Crystal, Symmetry, System, Functional, Result
hexagonal manganese iron germanide MnFe6Ge, "P-6m2, hexagonal", "neutral O at an interstitial site, simulation box of 24 atoms", DFT-r2SCAN, density of states within about 0.4 eV of the Fermi level 0.642 states/eV per atom; spin polarisation near the Fermi level -46.05 %; net spin moment of the cell 59.56 μB; largest spin moment on one atom 3.607 μB
rhombohedral Na2TlSbI6, "R3, rhombohedral", "neutral I vacancy defect (site 2 of 2), simulation box of 30 atoms", DFT-HSE06, calculated widest gap near the Fermi level 1.537 eV; calculated gap between filled and empty levels 1.537 eV; net spin moment of the cell 1 μB; largest spin moment on one atom 0.544 μB
rhombohedral gold tin antimonide Au2SnSb, "R-3m, rhombohedral", "(11-20) slab, slab thickness = 8.1 Å", DFT-PBEsol, density of states within about 0.2 eV of the Fermi level 0.521 states/eV per atom
rhombohedral nickel copper sulfide Ni3CuS8, "R-3, rhombohedral", "Zn on the Ni site, substitution level 1/6", r²SCAN+rVV10, spin polarisation near the Fermi level 43.46 %; net spin moment of the cell 8.002 μB; largest spin moment on one atom 1.301 μB